{"compound": "InP (110) surface, otherwise clean", "system": "reaction SiH3* → SiH2* + H* (decomposition of an adsorbed fragment; the group's H moves to a surface P atom that is three or more bonds from its site, and its Si atom bonds to a surface In atom that is two bonds from its site) at two bonded surface atoms (In-SiH3 and P-H), cell cross-section 1.47 nm² parallel to the surface", "method": "transition-state theory on ωB97M-V//r2SCAN+rVV10", "remark": "r2SCAN+rVV10 missed its lab check on barriers", "lg(k/s⁻¹) at 400 °C": -1.9, "lg(k/s⁻¹) at 550 °C": 0.7, "lg(k/s⁻¹) at 700 °C": 2.5}
{"compound": "zinc-blende gallium phosphide", "system": "Vac_P–H_i complex, charge 0, atom: Ga with 3 P at 2.38 to 2.56 Å and 1 Ga at 2.81 Å, 2.0 Å from the defect", "method": "PBEsol ΔSCF on r2SCAN geometries", "remark": "such values missed their lab check, which had only other elements; one k-point can split like atoms by about 0.3 eV", "Ga 2p core-level shift relative to the perfect crystal [eV]": -0.27}
{"compound": "Ni2Al3", "space_group": "No. 164", "system": "In_Al center, lowest-energy inequivalent site", "method": "r2SCAN meta-GGA", "In Bader charge [e]": 0.02, "In site moment, m(In) [Bohr magnetons]": 0, "defect relaxation volume [Å3]": 6.7, "shortest In-Ni interatomic distance [Å]": 2.49, "shortest In-Al interatomic distance [Å]": 2.77}
{"compound": "bare NiSi(010), in the setting Pnma, whose b is the shortest axis", "system": "Sn atom (in C6H18N3Sn; bonded to 3 N, and to Ni of the surface) of reacted Sn(NMe2)4 (split into C6H18N3Sn (on Ni and Si) and C2H6N (on Si)), coverage 0.44 per nm²", "method": "PBEsol ΔSCF on r2SCAN+rVV10 geometries", "remark": "not checked against measurements; the thin slab distorts; the surface is metastable, as it has a lower form; other products may be lower", "core-level Sn 3d5/2 binding-energy shift (relative to Sn bonded to 4 N in gaseous Sn(NMe2)4, after adding the adsorbate-free surface's work function) [eV]": -0.66}
{"compound": "fcc nickel", "system": "vacancy-assisted diffusion of substitutional Cr on Ni sites, path: the lowest for long-range travel", "method": "RPBE", "remark": "a rival form or path lies close; this method missed its lab check", "migration volume ΔV_m = ∂E_m/∂P [Å3]": 1.9, "biaxial strain sensitivity of the activation energy for migration, (111) plane, tension positive, signed minimum over orientations [meV/%]": -33, "biaxial strain sensitivity of the activation energy for migration, (111) plane, tension positive, signed maximum over orientations [meV/%]": -26, "minimum strain derivative of the migration barrier over orientations, uniaxial stress along [100] (tensile strain positive) [meV/%]": -79, "(∂E_m/∂ε)_max over orientations, uniaxial stress along [100], tension positive [meV/%]": 34}
{"compound": "antipolar o-ZrO2 (Pbca)", "system": "in-plane lattice fixed to the polar phase's (011) plane at +1% biaxial strain, most stable orientation of this phase", "method": "r2SCAN meta-GGA", "remark": "not checked against measurements", "total energy relative to the ferroelectric orthorhombic (Pca2_1) film [meV per formula unit]": -3.4}
{"compound": "crystalline V(C5H5)2F", "system": "P2/c molecular crystal with 4 formula units in the primitive unit cell", "method": "r2SCAN-D4//rev-vdW-DF2", "remark": "the same calculation in rev-vdW-DF2 missed its lab check on differences between like compounds; melting and decomposition are ignored; this method overstates metal-organics' vapor pressures, on average over tenfold", "log10 VP (Pa, 25 °C)": -0.7, "log10 VP (Pa, 50 °C)": 0.5, "log10 VP (Pa, 100 °C)": 2.6, "log10 VP (Pa, 150 °C)": 4.1, "T_sub at a vapor pressure of 1 Torr [K]": 361}
{"compound": "Mn substituting for Co at the coincidence interface of Si-terminated CoSi2(111) with N-terminated wurtzite AlN(000-1)", "system": "Co replaced by a solute atom 1.1 Å from the interface, coverage one solute per 1.10 nm², 9 and 13 surface cells matched, relative rotation 13.9°, AlN strained 0.7% and 0.7%", "method": "r2SCAN meta-GGA", "remark": "not checked against measurements; an idealized interface, with no sites tried inside the AlN", "segregation energy relative to a substitutional site in bulk CoSi2 (negative = favorable segregation) [eV]": -0.95}
{"compound": "the reaction Si2H6* → 2 SiH3* on Ru/Si-terminated CsCl-type RuSi(110) precovered with 7.2 Cl per nm²", "system": "0.97 nm² cell", "method": "harmonic transition-state theory on RPBE//rev-vdW-DF2", "remark": "the surface itself rearranges; the layer rearranges into a higher form than its reference, and a lower one may exist", "base-10 logarithm of the forward reaction rate constant in s⁻¹ at 200 °C": 2.8, "base-10 logarithm of the forward reaction rate constant in s⁻¹ at 300 °C": 4.4, "base-10 logarithm of the forward reaction rate constant in s⁻¹ at 400 °C": 5.6, "log10 of the reverse reaction rate per site in s⁻¹ at unit coverages and 300 °C": 5.2}
{"compound": "α-cristobalite SiO2(101) with 4.9 single silanols per nm²", "system": "band of the rock of CH2 bonded to two C (the lower in wavenumber of 2 such; one mode per cell) at the reacting site after the step O-H* + Ir(MeCp)(chd) → O-Ir(chd)* + MeCpH (chd = 1,3-cyclohexadiene), 1.6 nm² cell", "method": "rev-vdW-DF2", "remark": "not checked against measurements; the product may have lower forms", "surface-normal component of the infrared intensity per cell [km/mol]": 0.9}
{"compound": "Ge(110), with one F on each top Ge atom", "system": "etch step (*Ge)GeF3 + HF(g) → *GeH + GeF4(g) (HF breaking the last Ge-Ge back bond; once the site has reacted with 2 F2), 1.36 nm² cell", "method": "RPBE//r2SCAN+rVV10", "remark": "not checked against measurements; may include the relief of strain in an etched pit; other bonds change too", "energy of reaction for infinitely separated reactants and products [eV]": -1.49, "ΔE (separated reactants → adsorbed products) [eV]": -0.92, "E_des of the gaseous product [eV]": -0.57}
{"compound": "a-In-Zn-O (cation ratio In:Zn = 1:2)", "system": "O atom (bonded to 1 In and 3 Zn; 3.81 Å from the defect) at interstitial H (charge +1; as a hydroxyl; nearest metals Zn at 2.3 Å, Zn at 2.4 Å, Zn at 2.5 Å, In at 2.6 Å and Zn at 2.7 Å)", "method": "HSE06 on r2SCAN geometries", "remark": "such values missed their lab check; a learned potential made the glass; includes a lasting rearrangement of the glass", "¹⁷O quadrupolar coupling constant C_Q [MHz]": -2.48}
{"compound": "m-hafnium oxide", "system": "La_Hf–W_Hf complex, charge +1, atom: W with 7 O at 1.86 to 2.24 Å, part of the defect", "method": "PBEsol ΔSCF on r2SCAN geometries", "remark": "such values missed their lab check, which had only other elements", "W 4f BE shift referenced to the tungsten-on-hafnium defect with charge +2 [eV]": -0.33}
{"compound": "silicon carbide (SiC)", "space_group": "No. 186", "system": "recoiling C atom, 4H stacking, 192-atom box at 0 K, recoil from one of the crystallographically distinct sites, bound to 4 silicon atoms, knock-on direction tilted about 3° from [0001] and 68° from aiming at a bonded neighbour, with the Si atom 3.1 Å ahead lying 0.2 Å off the recoil line", "method": "r2SCAN molecular dynamics", "remark": "not checked against measurements; from the kinematics of one head-on collision with a free atom", "kinematic threshold energy E_th of incident Xe ions for any lasting lattice damage [eV]": 303, "minimum incident electron energy to transfer the threshold displacement energy (any surviving defect) [keV]": 373}
{"compound": "alpha-alumina", "space_group": "No. 167", "system": "Ir_i center, charge -2, spin 1/2, about C1 symmetry, nucleus: Al with 4 O at 1.78 to 1.92 Å and 1 Ir at 2.21 Å, 2.21 Å from the atom with the most spin", "method": "PBEsol on HSE06 geometries", "remark": "a lower, rearranged state exists; the isotropic part lacks core polarization", "isotropic ²⁷Al HFCC [MHz]": -7.63, "²⁷Al anisotropic hyperfine constant b (A∥ = a + 2b) [MHz]": 0.78}
{"compound": "bulk crystalline CoO", "space_group": "Fm-3m", "system": "etch reaction CoO(s) + 2 HCl(g) + 2 NH3(g) → CoCl2(NH3)2(g) + H2O(g)", "method": "RPBE//r2SCAN+rVV10", "remark": "only r2SCAN+rVV10 has a lab check's verdict; another spin state is close in energy", "net reaction energy per atom removed [eV]": -2.09}
{"compound": "bare (100)-oriented silicon surface with asymmetric dimers in a primitive (2×2) pattern", "system": "C atom (bonded to 3 H and C; one of 4 alike) of intact adsorbed SiH2(NEt2)2, surface coverage 0.42 nm⁻²", "method": "r2SCAN ΔSCF on r2SCAN+rVV10 geometries", "remark": "not checked against measurements; partly dissociated, with a bond stretched by over 18%; at best metastable, as a reacted form is lower", "C 1s binding energy shift vs. C bonded to 3 H and C in gas-phase BDEAS [eV]": -0.11, "initial-state part of the C 1s shift (relative to C bonded to 3 H and C in gaseous SiH2(NEt2)2) [eV]": 1.29, "final-state (screening) part of the C 1s shift (relative to C bonded to 3 H and C in gaseous SiH2(NEt2)2) [eV]": -1.40}
{"compound": "bixbyite In2O3", "space_group": "Ia-3", "system": "Mg on In's site next to N on O's site, charge +2, spin 1, on the In site with 6 O at a mean 2.19 Å, about C1 symmetry, nucleus: In with 5 O at 2.07 to 2.19 Å, 3.07 Å from the atom with the most spin", "method": "DD-PBE0 on HSE06 geometries", "remark": "the isotropic part lacks core polarization", "indium-115 isotropic HFC constant [MHz]": -9.54, "axial component of the ¹¹⁵In hyperfine tensor, (A∥ − a_iso)/2 [MHz]": 0.59}
{"compound": "antiferrodistortive strontium titanate", "system": "Ru_Ti center, charge 0, spin 1, about C1 symmetry, nucleus: Ru with 6 O at 1.90 to 2.01 Å, part of the defect and with the most spin", "method": "HSE06 hybrid DFT", "remark": "transition-metal guests' couplings missed their lab check; some of the distortion may be the host's own; the orbital term is left out, and may be large", "isotropic HFCC of ¹⁰¹Ru [MHz]": 72.6, "b(¹⁰¹Ru) [A∥ = a + 2b] [MHz]": -17.9}
{"compound": "amorphous multicomponent oxide with In, Ga and Zn cations in a mole ratio of 1:2:1", "system": "O atom (neighbours Zn at 1.95 Å (which has 4 O), Ga at 1.95 Å (5 O), Ga at 2.02 Å (5 O), Zn at 2.03 Å (4 O)), pristine structure from quench run 8", "method": "r2SCAN ΔSCF", "remark": "not checked against measurements; a learned potential made the glass", "O 1s core-level shift (CLS) from the mean O binding energy in the pristine film [eV]": 0.74}
{"compound": "2H-tungsten disulfide", "system": "Vac_W–H_i complex, 2H polytype, at the measured lattice, charge -2, Cs symmetry, local vibrational mode: the highest of 3, mainly a stretch of S-H", "method": "HSE06 hybrid DFT", "harmonic frequency [cm-1]": 2603}
{"compound": "adsorbate-free Ru(0001) surface", "system": "ordered monolayer of the phosphonic acid C6H6F9O3P (R-PO(OH)2 → RPO3H* + ½ H2, R = 1H,1H,2H,2H-perfluorohexyl)", "method": "optB88-vdW on rev-vdW-DF2 geometries", "remark": "not checked against measurements; a small difference, which magnifies errors", "grafting energy per additional molecule between grafting densities of 2.27 and 2.65 nm⁻² (negative = favourable) [eV]": -4.0, "grafting energy per additional molecule between grafting densities of 2.65 and 3.17 nm⁻² (negative = favourable) [eV]": -4.0}
{"compound": "Pd(ads) on the MnP-type PdSi(100) surface (Si termination)", "system": "unreconstructed", "method": "r2SCAN meta-GGA", "remark": "this method missed its lab check on pure metals' adatoms; its lowest form is Pd on Si's site plus Si adatom; a lower form of the defect may exist; may not be converged with the cell's size; another, rearranged cut of this plane is lower; this ideal face wouldn't be stable in equilibrium", "energy barrier to migration parallel to [010] [eV]": 0.45, "total activation energy of diffusion (E_form + E_mig) in the [010] direction, stoichiometric crystal at 300 °C [eV]": 0.80, "barrier height for diffusion in the [010] direction (lowest metastable state on the path taken as zero) [eV]": 0.25}
{"compound": "bare Pd(111)", "system": "ordered monolayer of the amine C4H11N (R-NH2 → RNH2*, R = butyl), 5.09 molecules per nm², 1 per cell", "method": "optB88-vdW on rev-vdW-DF2 geometries", "remark": "not checked against measurements; r2SCAN+rVV10's magnetism here may be an artefact; noisy by about 0.05 eV", "surface work function prior to functionalisation [eV]": 5.59}